Simulation summary

rearranged amorphous SiO2 with free OH, then modified by adding 5.5 HF per nm², recoil ejection of H from the surface, kick along the outward normal to the H atom and not to its ligands, which has 1 H-F bond to the surface or its ligands and lies 2.42 Å below the highest atom, 1.45 nm² cell at 0 K
functional: r2SCAN meta-GGA
remark: a learned potential made the glass; on a coarse k-mesh that may miss the band edges
calculated band gap of the slab (before the kick): 6.50 eV

Si0.5Ge0.5(100) with each dimer's Si capped by OH and its Ge by H, in an anti-aligned (alternating-side) pattern along the row, recoil ejection of Si(OH) from the surface, kick along the outward normal to the group Si(OH) as a whole, which has 2 Si-Ge and 1 Si-Si bonds to the surface and whose Si lies 2.13 Å below the highest atom, 1.22 nm² cell at 0 K
functional: r2SCAN meta-GGA
remark: on a coarse k-mesh that may miss the band edges
calculated band gap of the slab (before the kick): 1.52 eV